First-principles data

According to BLYP, the (10$\bar{1}$0) face of Y$_{3}$NiZn$_{2}$Al$_{3}$ [P$\bar{6}$2m] (film thickness 18.0 Å) has a density of states within about 0.2 eV of the Fermi level of 0.756 states/eV per atom.

According to EV93, the (110) surface of HfZrRuCo [F-43m] (9.0 Å film) has a density of states within about 0.2 eV of the Fermi level of 0.641 states/eV per atom, a spin polarisation near the Fermi level of -8.78 % and a largest spin moment on one atom of 0.952 μB.

At the HSE06 level, WTi$_{3}$C$_{4}$ [I4/mmm] shows a density of states within about 0.2 eV of the Fermi level of 0.223 states/eV per atom.

At the PBEsol level, the (001) face of K2NiF4-type K$_{2}$CoF$_{4}$ [I4/mmm] (film thickness 13.0 Å) shows a density of states within about 0.2 eV of the Fermi level of 0.700 states/eV per atom, a spin polarisation near the Fermi level of -99.97 % and a largest spin moment on one atom of 2.613 μB.